Computed values

## a Σ11(332) grain boundary in Rh
r2SCAN (our DFT code, on a learned potential's structure) results
specific GB resistivity γ: 0.3374 fΩ m²

## B jump across Si(II)-O-Si(III) bridge no. 30 (bond angle 171°) of a rough SiO2/Si(001) interface at a strain of +6.0%
PET-MAD (a learned potential) results
reaction energy ΔE for the diffusion step: 0.343 eV
E_mig: 1.32 eV

## Σ = 11 (113) CSL boundary in molybdenum with one B atom in each of voids 1 and 2
PET-MAD (a learned potential) results
segregation energy per defect: -2.42 eV
interfacial energy of the grain boundary: -0.581 J/m2
excess volume Vex: 0.460 angstrom

## O on Pd(111) under +3.6% strain
PET-MAD (a learned potential) results
adsorption energy of atomic oxygen at 1/4 monolayer coverage: -2.42 eV
differential O adsorption energy from 1/4 to 1/2 ML: -1.86 eV
E_ads(O) from 1/2 to 1 ML: -0.603 eV
out-of-plane O vibration frequency at 1/4 monolayer: 418 cm^-1

## (10-11) ruthenium grain boundary decorated with carbon in interstice 1 and oxygen in interstice 2
PET-MAD (a learned potential) results
segregation energy per defect: -0.723 eV
interfacial energy of the grain boundary: -1.36 J/m2
excess volume Vex: 0.871 angstrom

## O on Hf(0001) under -4% strain
PET-MAD (a learned potential) results
adsorption energy of atomic oxygen at 1/4 monolayer coverage: -7.14 eV
differential O adsorption energy from 1/4 to 1/2 ML: -6.78 eV
E_ads(O) from 1/2 to 1 ML: -6.35 eV
out-of-plane O vibration frequency at 1/4 monolayer: 495 cm^-1

## aluminum dopant occupying germanium site 6, surrounded by 1 Ti, 4 Ge and 1 Si, in the film of an a-Ti0.50(Si,Ge)0.50-on-Si0.5Ge0.5 contact (sample 11)
PET-MAD (a learned potential, unrelaxed) results
energy change on segregation from the bulk: -0.24 eV

## oxygen on Re(0001)
BEEF-vdW (Quantum ESPRESSO) results
adsorption energy of atomic oxygen at 1/4 monolayer coverage: -3.57 eV
differential O adsorption energy from 1/4 to 1/2 ML: -3.50 eV
E_ads(O) from 1/2 to 1 ML: -3.20 eV
adsorption-induced work-function shift ΔΦ at θ = 1/4 ML: 0.25 eV

## As_Si at the a-Ti0.50Si0.50/Si contact (sample 11, plane 1, site 1, neighbours: 3 Ti, 3 Si)
HSE06 + spin-orbit coupling results
energy change on segregation from the bulk: -0.922 eV
electron Schottky barrier shift ΔφBn: -0.0202 eV

## Σ3(112) twin boundary in Ir with C occupying interstitial position 1
PET-MAD (a learned potential) results
segregation energy per defect: -0.777 eV
interfacial energy of the grain boundary: 0.157 J/m2
excess volume Vex: 0.535 angstrom

## Σ5(210) grain boundary in copper with carbon atoms occupying interstices 1 and 2
PET-MAD (a learned potential) results
segregation energy per defect: -1.11 eV
interfacial energy of the grain boundary: -1.53 J/m2
excess volume Vex: 1.18 angstrom

## a Σ5(310) grain boundary in Mo with C in hole 3 and S for its tight atom
PET-MAD (a learned potential) results
segregation energy per defect: -2.12 eV
excess volume Vex: 1.05 angstrom

## silicon migration pathway O–Si(IV)–O at the interface between (001) silicon and SiO2 (model A, around site 4, 126° and 162° Si–O–Si angles)
r2SCAN (VASP, on a learned potential's structure) results
reaction energy ΔE for the diffusion step: -0.254 eV
E_mig: 1.65 eV

## Al for Si in plane 2 (site 3, with 4 Si as neighbours) at a contact of amorphous Ti0.33Si0.67 on Si, sample 1
a tunnelling model on r2SCAN (VASP, unrelaxed) results
decimal logarithm of the specific contact resistivity in ohm cm²: -9.23

## Rh Σ19(116) GB with interstitial H (site 1) and S (site 3) plus substitutional H (expanded site) and P (compressed site)
PET-MAD (a learned potential) results
segregation energy per defect: -0.668 eV
interfacial energy of the grain boundary: 0.326 J/m2
excess volume Vex: 0.963 angstrom

## Σ3(112) twin boundary in Rh with B occupying interstitial position 1
r2SCAN (VASP, on a learned potential's structure, mesh ang: 32) results
segregation energy per defect: -0.895 eV
interfacial energy of the grain boundary: 0.146 J/m2